Simulation summary

At the PBEsol level, NbMnB4 [Pmmm] shows a density of states within about 0.4 eV of the Fermi level of 0.391 states/eV per atom and a largest spin moment on one atom of 1.901 μB.
According to GFN1-xTB (tight binding), AlB5N4P2 [#156] has a density of states within about 0.4 eV of the Fermi level of 0.162 states/eV per atom.
At the LDA level, zinc-blende SiGe (+1% uniaxial strain along [111]) shows a calculated band gap of 0.46 eV. When Si0.5Ge0.5 (alloy, amorphous) is measured, the optical gap is 1.43 eV (film, hydrogenated a-Si,Ge:H, about 50 at.% Ge, magnetron sputtered, Tauc plot).
At the LDA level, rubidium hexafluorostannate (Rb2SnF6) [#147] shows a calculated smallest direct gap of 4.966 eV.